Formula	Case	Method	Remark	log10 of the Cu(100)/SiO2 uptake rate ratio at 150 °C
bare Cu(100) versus amorphous SiO2 with 4.1 OH per nm²	initial uptake of tricarbonyl(trimethylenemethane)ruthenium with no inhibitor, precursor at 10 Pa	transition-state theory on optB88-vdW//r2SCAN+rVV10 (no better than guessing on published processes)	r2SCAN+rVV10 missed its lab check on sticking probabilities; first steps on ideal surfaces, not a film's selectivity; one patch of a glass that a learned potential made; the reference surface relaxed to a lower form; the slab has a lower form; this approach missed its lab check on selectivity; uptake on Cu(100) may be too high	4.5